Computed values

Mo4ZrTa in F-43m | DFT-PBEsol | Poisson's ratio (Hill average): 0.372 | longitudinal speed of sound in a polycrystal: 5.431 km/s | transverse speed of sound in a polycrystal: 2.449 km/s | elastic Debye temperature: 318.5 K
ScFe2CrN in P4/mmm | DFT-PBEsol (remark: doubtful: the cell isn't fully relaxed) | Poisson's ratio (Hill average): 0.260 | longitudinal speed of sound in a polycrystal: 7.254 km/s | transverse speed of sound in a polycrystal: 4.134 km/s | elastic Debye temperature: 615.7 K
Ni6In2C in Fm-3m | DFT-PBEsol | Poisson's ratio (Hill average): 0.363 | longitudinal speed of sound in a polycrystal: 5.260 km/s | transverse speed of sound in a polycrystal: 2.436 km/s | elastic Debye temperature: 360.1 K
BeTe in F-43m | DFT-PBEsol | Poisson's ratio (Hill average): 0.225 | longitudinal speed of sound in a polycrystal: 4.724 km/s | transverse speed of sound in a polycrystal: 2.815 km/s | elastic Debye temperature: 330.6 K